Within r²SCAN+rVV10 with HSE06 band edges, zinc-blende ZnTe(111)B on a rhombohedral Bi2Se3(0001) substrate is found to have a barrier height for holes going from ZnTe to Bi2Se3 of -0.136 eV and a barrier height for electrons going from Bi2Se3 to ZnTe of 1.68 eV.

Within r²SCAN+rVV10 with HSE06 band edges, I4/mmm K2HgO2(001) on C2/c Ta2O5(110), fit 2 is found to have a barrier height for holes going from K2HgO2 to Ta2O5 of 0.290 eV and a barrier height for electrons going from Ta2O5 to K2HgO2 of -1.11 eV.

Within r²SCAN+rVV10 with HSE06 band edges, zinc-blende AlSb(111)A on a paraelectric BaAl2O4(0001) substrate, coincidence cell 2 is found to have a barrier height for holes going from AlSb to BaAl2O4 of 4.41 eV and a barrier height for electrons going from BaAl2O4 to AlSb of 0.328 eV.

Within r²SCAN+rVV10 with HSE06 band edges, P4/nmm Ba2OTe(001) on Fm-3m KI(100) is found to have a barrier height for holes going from Ba2OTe to KI of 1.45 eV and a barrier height for electrons going from KI to Ba2OTe of -0.847 eV.